Calculated properties

compound & system & theory & remark & net spin magnetic moment in charge state 0 [μ_B] & shortest bond length of the C atom, to O, charge state 0 [Å] & intrinsic atomic orbital (IAO) partial charge of C in charge state 0 [e] \\
\hline
C on Si's site near the interface of SiO2 on the polar faces of 4H-SiC & 1.7 Å into the amorphous SiO2 from interface 1, the Si face, (0001), of 4H-SiC against SiO2, at a site bonded to 4 O & HSE06 & one site in one model & 0.00 & 1.375 & 0.78 \\